We ran RPBE on HfS₂Te (P2₁/m) (remark: doubtful: it includes the strain energy of another functional's geometry) and found that its E_f is -0.9 eV/atom.